DFT results

Q: What does DFT-PBEsol give for Hf2ZrTiO8 (Pmmm)?
A: The average volume per atom is 11.9 Å3/atom.

Task: estimate the PET-OMAD-S (machine-learned potential) result for Nb2TiN3(010) surface (Cmcm) (15.3 Å film).
Answer: specific surface energy 2.01 J/m2

Q: What does DFT (LDA) give for a two-dimensional structure of ScCuAsCl (R3m) (1 layer)?
A: The formation energy per atom is -0.71 eV per atom.

Q: What does DFT-PBEsol give for Hf2MoC3 (P6_3mc) (remark: doubtful: the average over energy may be far from the value at the Fermi level itself, and can even change the other way)?
A: The N(E) within ~0.4 eV of E_F is 0.657 states/eV per atom.